[LDA] Cu2Ni7 (space group P-62m, hexagonal): net magnetic moment = 0.37 μB per atom
[PBEsol] ordered ZrSb0.5P0.5 (space group P6_3/mmc, hexagonal): volume = 20.5 Å³ per atom
[revTPSS] MoPdTi2 (space group P4/mmm, tetragonal): volume = 15.4 Å³ per atom
[HSEsol] As4ReRh3 (space group Pm, monoclinic), +2% biaxial strain in the (001) plane: volume = 15.3 Å³ per atom
[PBEsol] CGe2Si2 (space group Imm2, orthorhombic), -2.4% biaxial strain in the (100) plane: density of states within about 0.2 eV of the Fermi level = 0.089 states/eV per atom, energy relative to the unstrained cell = 11.31 meV/atom, mean in-plane stress, positive in tension = -4.550 GPa
[v2-sregTM] H6LiNa2V (space group Fm-3m, cubic): density of states within about 0.2 eV of the Fermi level = 0.671 states/eV per atom, spin polarisation near the Fermi level = 100 %, largest spin moment on one atom = 1.698 μB
[RS-DDH] cubic perovskite O3PbZr: onset of strong absorption (10 per μm) = 4.131 eV, reflectance at 589 nm = 18.03 %, refractive index at 589 nm = 2.476, extinction coefficient at 589 nm = 0.000, refractive index at 193 nm = 2.754, extinction coefficient at 193 nm = 1.608 [experiment: O3PbZr (Pbam): refractive index = 2.16 (at 589 nm, least principal value)]
[HSE06] Ba2NbO6Tl (space group R-3, rhombohedral), -0.8% uniaxial strain along [0001]: mean electron effective mass = 0.35 electron masses
[PBEsol] AlKSe2 (space group I4/mcm, tetragonal): median energy of the optical transitions = 5.805 eV
[r2SCAN] Cs2In3I2Br3 (space group C2/m): calculated band gap = 2.17 eV
[SevenNet-l3i5 (machine-learned potential)] Hf4InPd5 (space group P4/mmm, tetragonal): lowest optical phonon at the zone centre (negative if imaginary) = 21.56 cm⁻¹
[r2SCAN] La2N (space group P6_3mc, hexagonal): density = 6.107 g/cm³, mean distance to the nearest neighbour = 2.548 Å, lattice constant a = 3.691 Å, lattice constant c = 13.45 Å, mean distance from the La site to its 3 nearest neighbours = 2.550 Å
[HSE06] AlGa4InN6 (space group Cmmm, orthorhombic): calculated band gap = 1.39 eV
[r2SCAN] Al8NbTi3 (space group Cm, monoclinic): calculated band gap = 0.00 eV
[PBEsol+SOC] Sc6Ru4FeCo (space group P4/mmm): density of states within about 0.4 eV of the Fermi level = 0.881 states/eV per atom, largest spin moment on one atom = 1.703 μB, largest orbital moment on one atom, in size = 0.082 μB
[HSE06] Li3MgO (space group Pm-3m, cubic): lowest optical phonon at the zone centre (negative if imaginary) = 159.5 cm⁻¹